DFT results

Within DFT-r2SCAN, F on O's site in amorphous In-Ga-Zn oxide (In:Ga:Zn = 1:4:1) (charge +1, as a fluoride ion, with F bonded to Ga at 1.83 Å, Ga at 2.15 Å, In at 2.63 Å) (remark: a learned potential made the glass) is found to have a highest harmonic wavenumber of the defect's atoms, with the host held of 489 cm-1 and a Bader charge of that F of -0.79 e.